Simulation summary

Calculations on monoclinic Cu2InGa4 (C2/m) with PBEsol yield an energy of formation of 0.02 eV per atom.

With r2SCAN+D3(BJ), we obtain for orthorhombic ZrNAt (Pmmn) an energy of formation of -1.69 eV per atom.

Calculations on tetragonal BaAg2SnSi (I4mm) with HSE06 (remark: doubtful: it includes the strain energy of another functional's geometry) yield an energy of formation of -0.31 eV per atom.

Calculations on trigonal Ni3Zn2Sn (P-3m1) with PBEsol yield an energy of formation of -0.24 eV per atom.

With LDA, we obtain for monoclinic MgBiF6 (C2/m) an energy of formation of -2.87 eV per atom.

Calculations on triclinic SnAu2H8 (P-1) with HSE06+D3(BJ) (remark: doubtful: it includes the strain energy of another functional's geometry) yield an energy of formation of 0.38 eV per atom.

With PBEsol+D3(BJ), we obtain for monoclinic CdBi2O4 (C2/m) (remark: doubtful: it includes the strain energy of another functional's geometry) an energy of formation of -1.19 eV per atom.

Calculations on trigonal ordered Ga0.5Al0.5Sb0.25As0.75 (P3m1) with r2SCAN yield an energy of formation of -0.41 eV per atom.

Calculations on rhombohedral ordered Sn0.5Ge1.5O3 (R3) with rev-vdW-DF2 yield an energy of formation of -1.56 eV per atom.

Calculations on orthorhombic ordered BaHf0.75Ti0.25O3 (Amm2) with PBEsol yield an energy of formation of -3.45 eV per atom.

Calculations on GaB3NP3 (Pm) with revTPSS (remark: doubtful: it includes the strain energy of another functional's geometry) yield an energy of formation of -0.02 eV per atom.

Calculations on tetragonal ordered LaCd0.5Zn0.5SbO (P-4m2) with MACE-MPA-0 (machine-learned potential) yield an energy of formation of -1.81 eV per atom.

Calculations on YSc2InN (P4/mmm) with OFR2 yield an energy of formation of -1.20 eV per atom.

Calculations on tetragonal TiMn2Al (P4/mmm) with LDA (remark: doubtful: it includes the strain energy of another functional's geometry) yield an energy of formation of -0.29 eV per atom.

With SevenNet-0 (machine-learned potential), we obtain for trigonal HfNiCuAl (P-3m1) an energy of formation of -0.51 eV per atom.

Calculations on tetragonal zircon BiVO4 with PBEsol yield an energy of formation of -2.05 eV per atom.

With LDA, we obtain for monoclinic TlNaZn3O4 (Cm) (remark: doubtful: it includes the strain energy of another functional's geometry) an energy of formation of -1.60 eV per atom.

With r2SCAN-L, we obtain for rhombohedral Ag3TeO3F3 (R3) an energy of formation of -1.05 eV per atom.

Measurements on HgS (α (cinnabar), P3121) find a formation enthalpy of -58.2 kJ/mol (298 K). With r2SCAN, we obtain for rhombohedral HgS (R3m) an energy of formation of -0.19 eV per atom.

With r2SCAN, we obtain for tetragonal Sc3IrRhPb (I4/mmm) (I4/mmm order with 100% unlike pairs) an energy of formation of -0.89 eV per atom.

With LDA, we obtain for monoclinic NiSiS2Se (C2/m) (remark: doubtful: it includes the strain energy of another functional's geometry) an energy of formation of -0.50 eV per atom.

Calculations on orthorhombic MnGe2SSe2 (Imm2) with MACE-MPA-0 (machine-learned potential) yield an energy of formation of -0.29 eV per atom.

Calculations on TaNb3As4 (Cm) with MACE-MPA-0 (machine-learned potential) yield an energy of formation of -0.61 eV per atom.

As measured, NiTe2 (P-3m1) has a formation enthalpy of -21 kcal/mol (298 K). Calculations on NiTe2 (P63/mmc) with r2SCAN (remark: doubtful: it includes the strain energy of another functional's geometry) yield an energy of formation of -0.10 eV per atom.